Simulation summary

* SbGaNAs in Pm: DFT (PBE) enthalpy of formation 0.2 eV/atom